Li2TaNbO6 (space group R-3) by PBE (remark: doubtful: the cell and its end members may not have kept one structure) → LiNbO3–LiTaO3 mixing energy (R-3c endmembers as reference) -1.563 meV per atom